Calculated properties

When the reaction SiH2Cl2(g) → SiHCl2* + H* (dissociative adsorption) at the two atoms of one dimer (bare Si and bare Si) on adsorbate-free Si(001)-(2×1) strained biaxially by −1.5% in the surface plane (in-plane supercell area 2.29 nm²) is calculated with transition-state theory on RPBE//r2SCAN+rVV10 (remark: r2SCAN+rVV10 missed its lab check on barriers), the log10 of the gas-surface reaction rate in s⁻¹ per free site at a reactant gas pressure of 1 Torr and 400 °C is -2.2, the log10 of the gas-surface reaction rate in s⁻¹ per free site at a reactant gas pressure of 1 Torr and 600 °C is -1.4, the log10 of the gas-surface reaction rate in s⁻¹ per free site at a reactant gas pressure of 1 Torr and 800 °C is -0.8 and the log10 of the gas-surface reaction rate in s⁻¹ per free site at a reactant gas pressure of 1 Torr and 1000 °C is -0.4.
We ran transition-state theory on RPBE//r2SCAN+rVV10 on the etch step (*O)2Si(OH)2 + HF(g) → (*O)2SiF(OH) + H2O(g) (HF replacing OH) on α-quartz SiO2(0001) with 9.7 geminal OH groups per nm² (1.44 nm² slab cell) (remark: r2SCAN+rVV10 missed its lab check on barriers) and found that its log10 of the rate of passing over the activation barrier in s⁻¹ per available site, gas reactant at 1 Torr, 25 °C is -13.3, its log10 of the rate of passing over the activation barrier in s⁻¹ per available site, gas reactant at 1 Torr, 250 °C is -6.7, its log10 of the rate of passing over the activation barrier in s⁻¹ per available site, gas reactant at 1 Torr, 600 °C is -3.1, its log10 of the first-order rate constant in s⁻¹ for reaction of the adsorbed reactant at 25 °C is -7.4 and its log10 of the first-order rate constant in s⁻¹ for reaction of the adsorbed reactant at 250 °C is 1.0.